DFT results

formula & functional & remark & result \\
\hline
one Pt adatom on freestanding perfect 1H-WSe$_{2}$ monolayer with the in-plane lattice expanded by 4% biaxially & rev-vdW-DF2 on r2SCAN+rVV10 geometries & the same calculation in r2SCAN+rVV10 missed its lab check; the top is a crossing of two electronic states & energy relative to the free atom (at the transition state for passing through) -1.90 eV \\
single Cs atom on freestanding 1H-phase NbS$_{2}$ monolayer with two S vacancies on opposite faces at nearest sites & rev-vdW-DF2 & the same calculation in r2SCAN+rVV10 missed its lab check & energy relative to the free atom (at the transition state for passing through) 1.16 eV; energy relative to bulk Cs (at the transition state for passing through) 1.88 eV; energy relative to an adatom on the pristine sheet (at the transition state for passing through) 4.93 eV \\
one S atom on free-standing graphene with a six-atom hole (one ring) whose 6 rim atoms each carry one F & HSE06-D3(BJ) on r2SCAN+rVV10 geometries & r2SCAN+rVV10 missed the one such barrier measured; partly strain, at r2SCAN+rVV10's lattice constant & energy relative to the free atom (at the transition state for passing through) 1.07 eV; energy relative to an adatom on the pristine sheet (at the transition state for passing through) 1.61 eV \\